Computed values

Calculations on PbGe<sub>3</sub> (I-42d, tetragonal) with DFT-LDA yield a formation energy of 0.16 eV per atom. With MACE-MPA-0 (machine-learned potential), we obtain for TaRuPt<sub>4</sub> (F-43m, cubic) a formation energy of -0.01 eV per atom. Calculations on ScCo2B2 (Fddd) with WC (remark: doubtful: it includes the strain energy of another functional's geometry) yield a formation energy of -0.52 eV per atom. Calculations on WPt<sub>2</sub>Ni (I4/mmm, tetragonal) with OFR2 yield a formation energy of -0.25 eV per atom.